Simulation summary

- Al_Nb defect 4.1 Å beneath the Si-terminated (10-12) surface of NbSi2: rev-vdW-DF2 height of Al above the clean surface's top atoms -4.06 Å, displacement of Al from the lattice site 0.13 Å, distance from Al to the nearest Si 2.63 Å, distance from Al to the nearest Nb 3.00 Å, Bader charge of Al 1.49 e, largest displacement of a host atom 0.14 Å
- substitutional Al at the Mo site 0.1 Å below the Mo/Si-terminated (110) surface of tetragonal MoSi2: rev-vdW-DF2 height of Al above the clean surface's top atoms -0.10 Å, displacement of Al from the lattice site 0.00 Å, distance from Al to the nearest Si 2.61 Å, distance from Al to the nearest Mo 3.12 Å, Bader charge of Al 1.43 e, largest displacement of a host atom 0.10 Å
- Si/Ti-terminated Ti5Si3(0001) with one outermost Si atom replaced by Al: rev-vdW-DF2 height of Al above the clean surface's top atoms 0.39 Å, displacement of Al from the lattice site 0.40 Å, distance from Al to the nearest Ti 2.67 Å, Bader charge of Al -0.72 e, largest displacement of a host atom 0.22 Å
- Al in place of one Si atom 0.5 Å below the Si-terminated tetragonal WSi2(112) surface: rev-vdW-DF2 height of Al above the clean surface's top atoms -0.34 Å, displacement of Al from the lattice site 0.18 Å, distance from Al to the nearest Si 2.58 Å, distance from Al to the nearest W 2.72 Å, Bader charge of Al 1.36 e, largest displacement of a host atom 0.15 Å
- Al_Ti defect at a depth of 0.6 Å in Si/Ti-terminated C54-TiSi2(131), axes chosen so that a < b < c: rev-vdW-DF2 height of Al above the clean surface's top atoms -0.71 Å, displacement of Al from the lattice site 0.20 Å, distance from Al to the nearest Si 2.56 Å, distance from Al to the nearest Ti 3.01 Å, Bader charge of Al 1.42 e, largest displacement of a host atom 0.26 Å
- single Al_Ru defect on a site 2.3 Å under the stepped (10-15) surface of Ru: rev-vdW-DF2 height of Al above the clean surface's top atoms -2.35 Å, displacement of Al from the lattice site 0.06 Å, distance from Al to the nearest Ru 2.55 Å, Bader charge of Al 1.94 e, largest displacement of a host atom 0.09 Å
- Al in place of one Ta atom 2.2 Å below the Ta(110) surface: rev-vdW-DF2 height of Al above the clean surface's top atoms -2.28 Å, displacement of Al from the lattice site 0.04 Å, distance from Al to the nearest Ta 2.82 Å, Bader charge of Al 0.25 e, largest displacement of a host atom 0.05 Å
- Al in place of one Si atom in the top plane of the Si-terminated NiSi2(111) surface: rev-vdW-DF2 height of Al above the clean surface's top atoms 0.11 Å, displacement of Al from the lattice site 0.11 Å, distance from Al to the nearest Ni 2.40 Å, distance from Al to the nearest Si 2.70 Å, Bader charge of Al 1.39 e, largest displacement of a host atom 0.04 Å
- Al in place of one Ir atom 0.8 Å below the Si-terminated IrSi(011) surface, axes b < a < c: rev-vdW-DF2 height of Al above the clean surface's top atoms -0.82 Å, displacement of Al from the lattice site 0.33 Å, distance from Al to the nearest Si 2.49 Å, distance from Al to the nearest Ir 2.65 Å, Bader charge of Al 1.86 e, largest displacement of a host atom 0.43 Å
- Al in place of one Mo atom 0.7 Å below the stepped Mo(321) surface: rev-vdW-DF2 height of Al above the clean surface's top atoms -0.55 Å, displacement of Al from the lattice site 0.20 Å, distance from Al to the nearest Mo 2.73 Å, Bader charge of Al 0.69 e, largest displacement of a host atom 0.09 Å
- CsCl-type RuSi(110) slab with one Al-for-Ru substitution 2.2 Å below its Ru/Si-terminated surface: rev-vdW-DF2 height of Al above the clean surface's top atoms -2.02 Å, displacement of Al from the lattice site 0.19 Å, distance from Al to the nearest Ru 2.56 Å, distance from Al to the nearest Si 2.61 Å, Bader charge of Al 1.85 e, largest displacement of a host atom 0.37 Å
- Al substituting for one Ti atom in the first layer of the Ti(0001) surface: rev-vdW-DF2 (remark: magnetic, but relaxed without spin) height of Al above the clean surface's top atoms 0.22 Å, displacement of Al from the lattice site 0.22 Å, distance from Al to the nearest Ti 2.89 Å, Bader charge of Al -0.86 e, largest displacement of a host atom 0.08 Å
- Al in place of one Ti atom 2.2 Å below the TiN(100) surface: rev-vdW-DF2 height of Al above the clean surface's top atoms -2.19 Å, displacement of Al from the lattice site 0.01 Å, distance from Al to the nearest N 2.02 Å, Bader charge of Al 2.41 e, largest displacement of a host atom 0.12 Å
- Al in place of one Ni atom 3.4 Å below the ferromagnetic Ni(100) surface: rev-vdW-DF2 height of Al above the clean surface's top atoms -3.43 Å, displacement of Al from the lattice site 0.02 Å, distance from Al to the nearest Ni 2.47 Å, Bader charge of Al 1.93 e, change in the slab's magnetic moment -2.4 μB, largest displacement of a host atom 0.05 Å
- single Al dopant replacing a host atom 2.2 Å under the Nb(110) surface: rev-vdW-DF2 height of Al above the clean surface's top atoms -2.27 Å, displacement of Al from the lattice site 0.02 Å, distance from Al to the nearest Nb 2.83 Å, Bader charge of Al 0.09 e, largest displacement of a host atom 0.12 Å
- Al in place of one Si atom 3.0 Å below the Co/Si-terminated CoSi(100) surface: rev-vdW-DF2 height of Al above the clean surface's top atoms -2.97 Å, displacement of Al from the lattice site 0.02 Å, distance from Al to the nearest Co 2.37 Å, distance from Al to the nearest Si 2.69 Å, Bader charge of Al 1.97 e, largest displacement of a host atom 0.09 Å